{"formula": "HfZrTi3N5", "sg": "I4mm", "case": "neutral Ti-on-Hf antisite, 50-atom cell, from the pure elements", "xc": "PET-OMAD-S (machine-learned potential)", "defect formation energy [eV]": 0.0}
{"formula": "Cu2In2SiS6", "sg": "Cc", "case": "neutral Cu vacancy (site 1 of 2), 44-atom cell", "xc": "DD-r²SCANH", "remark": "doubtful", "net spin moment of the cell [μB]": 0.500, "largest spin moment on one atom [μB]": 0.258}